Calculated properties

r²SCAN+rVV10 gives BaBiMgSb [P4/nmm] an E_form of -0.9 eV per atom.
GW (G0W0 from r²SCAN) predicts that Li3AsSe4 [I-42m] has a theoretical energy band gap of 3.1 eV.
r²SCAN+D4 gives AsBr2HfN [P2_1/m] a ρ_calc of 5.75 g/cm3 and an energy above the convex hull of competing phases of 57 meV atom⁻¹.
r2SCAN meta-GGA gives GaLiSTe [Cc] a ρ_calc of 3.98 g/cm3, an energy above the convex hull of competing phases of 28 meV atom⁻¹ and a cohesive energy of the solid of 3.35 eV per atom.
r²SCAN+rVV10 gives PbSe3Sr2 [P4/mmm] a m_e* of 0.21 mₑ.
a constant relaxation time in r²SCAN with spin-orbit coupling predicts that Bi2ClTe [R-3m] (temperature: 300, doping: 20) has a CRTA Seebeck coefficient α at an n-type carrier density of 10²⁰ cm⁻³ and 300 K of -66 μV K⁻¹ and a p-type Seebeck coefficient S (CRTA, p = 10²⁰ cm⁻³, T = 300 K) of -2 μV K⁻¹.
r²SCAN with the coupling to phonons gives BiCu2In6Tl [P4mm] a γ (r2SCAN) of 18.17 mJ/(mol K²).
r2SCAN meta-GGA gives silver tantalate [Pmmm] a net magnetic moment μ of 0.0 Bohr magnetons per atom.